Calculated properties

formula; symmetry; functional; result
Pr2Co2I; P63/mmc; r2SCAN+rVV10; "colour CIELAB (L*) 74; colour CIELAB (a*) 1; colour CIELAB (b*) 1; colour CIELAB (C*) 1"
Nb6FeRh; I4/mmm; r2SCAN; net magnetic moment 0.00 μB/atom